monoclinic Al2InGa3As2Sb4 in C2 was studied in HSE06, where its mean atomic volume equals 22.4 Å3/atom.
Oxygen-site sulfur (SO) (next to 1 Ta) in 1:2 ordered perovskite Ba3CaTa2O9 (dopant: S, 3.7%) was studied in r2SCANh, where its calculated largest spacing between adjacent energy levels near the Fermi level equals 4.144 eV and its calculated E_gap (HOMO-LUMO) equals 4.144 eV.
Within rev-vdW-DF2, monoclinic SnWS3Se in C2/m is found to have a density of electronic states g(E) within roughly 0.4 eV on either side of the Fermi level of 0.435 states/eV per atom.
Within HSE12s, the (11-20) surface of Mg2Cd3S4Se in R3m (8.2 Å film) is found to have a calculated direct band gap of 3.034 eV.
Within PBEsol, a (100) film of CaZn2Al2 (about 8 Å thick, with Ge for the outermost Al) is found to have a ⟨dNN⟩ of 2.649 Å, a thickness d from the bottommost to the topmost atom of 6.402 Å and a shortest interatomic distance between a substituted site and the remainder of the film of 2.572 Å.
Within r2SCAN+D3(BJ)-ATM, neutral interstitial boron (B_i) in rhombohedral TiRuO3 in R-3 (cell size N_atoms = 40) is found to have a calculated largest spacing between adjacent energy levels near the Fermi level of 0.272 eV and a calculated E_gap (HOMO-LUMO) of 0.272 eV.
Copper-site palladium (PdCu) in monoclinic Cu2GeTe3 in Cm (substituted fraction x = 1/10) was studied in HSE06, where its density of electronic states g(E) within roughly 0.4 eV on either side of the Fermi level equals 0.187 states/eV per atom.
monoclinic Mg2SnGe2O8 in C2/m was studied in PBEsol (remark: doubtful: the cell and its end members may not have kept one structure), where its mixing enthalpy with respect to C2/m Mg2Ge3O8 and C2/m Mg2Sn3O8 equals 18.95 meV/atom.
A neutral Sn-on-Ga antisite in Mg3GaSn4 in Pmmm (32-atom cell) was studied in r²SCAN, where its mean radial shift ⟨Δr⟩ of the defect's first neighbours (negative if inward) equals 0.069 Å and its largest atomic shift in the host crystal equals 0.155 Å.
trigonal BaAl2Ti2O8 in P-3 was studied in rigid-ion Morse (force field), where its elastic stiffness coefficient c44 equals 24.72 GPa, its polycrystalline Poisson's ratio ν (Hill average) equals 0.298, its aggregate compressional wave velocity VP equals 5.679 km/s, its isotropic aggregate VS equals 3.046 km/s and its Debye temperature from elastic constants equals 401.8 K.
A neutral Sc vacancy (15-fold site) in Sc3IrO in Cmcm (30-atom cell, from the pure elements) was studied in PBEsol, where its formation energy E_f equals 2.57 eV.
Neutral interstitial oxygen (O_i) in rhombohedral MgAu4CuAl2 in R-3m (32 atoms per supercell, pure elements as reference) was studied in r²SCAN, where its formation energy E_f equals -2.36 eV.
triclinic SrAs2Se2S2 in P1 was studied in AM05, where its E_form equals -0.62 eV/atom.
Silicon-site tin (SnSi) in orthorhombic Ti2SiGe3 in C222 (substituted fraction x = 1/6) was studied in PBEsol, where its density of electronic states g(E) within roughly 0.4 eV on either side of the Fermi level equals 0.392 states/eV per atom.
tetragonal Y2ScAg in P4/mmm was studied in r2SCAN+rVV10, where its mean atomic volume equals 26.3 Å3/atom.
Phosphorus-site tin (SnP) in hexagonal RbAlPH in P63mc (substituted fraction x = 1/18) was studied in r²SCAN, where its cell spin magnetic moment equals 1 μ_B and its largest atomic spin magnetic moment equals 0.253 μ_B.
hexagonal LaNiSb in P63/mmc was studied in PBEsol+DMFT, where its max. long-lived d moment (PM state) equals 0.050 μ_B, its maximum equal-time d-shell moment equals 0.966 μ_B and its mass enhancement m*/m equals 1.151.
Within r²SCAN, the (001) face of tetragonal BaPt4Si4 in I4/m (d_slab = 4.6 Å) is found to have a WF of 4.85 eV.
Tantalum-site titanium (TiTa) in AlB2-type TaB2 (substituted fraction x = 1/8) was studied in r²SCAN, where its substitution energy equals -1.66 eV.
Within r2SCANh, 8H-ZnS is found to have a calculated largest spacing between adjacent energy levels near the Fermi level of 3.396 eV and a calculated E_gap (HOMO-LUMO) of 3.396 eV. Experiment gives it a band gap of 3.83 eV (8H).
The (110) surface of Mn4CuAl5 in P4/mmm (7.8 Å film) was studied in HSE06, where its total magnetic moment per atom equals 1.36 μ_B/atom.
The (010) surface of RbSr2TaO5 in Immm (6.2 Å film) was studied in HSE06, where its calculated direct band gap equals 3.327 eV.
Within vdW-DF3-opt2, the (100) face of tetragonal SrAu2Ag2 in I4/mmm (d_slab = 4.1 Å) (remark: doubtful: it includes the strain energy of another functional's geometry) is found to have a surface formation energy of 0.97 J m⁻².
Within HSEsol, the (010) surface of Cd3HgS3Se in Cm (4.2 Å film) is found to have an ionisation energy of 6.56 eV.